Calculated properties

1. phosphosilicate glass (PSG) with P:Si = 1:8 (Si32P4O74 model), reaction P=O + H2 → P(H)-OH of one molecule with one P=O bond, at one 1.45 Å bond picked as typical, with the attacked P bonded to O at 1.45, O at 1.55, O at 1.58 and O at 1.58 Å, and the double bond's O to 1 P, with the molecule beside it, before it reacts: r2SCAN+rVV10 (remark: the glass is a bond-switching model) r(P···O), attacked P to double-bond O 1.45 angstrom, distance of the molecule's attacking hydrogen atom from the attacked phosphorus atom 3.27 angstrom, distance between the attacking H of the molecule and the transferred H 0.75 angstrom, O–H separation, O of the double bond to the transferred H 2.96 angstrom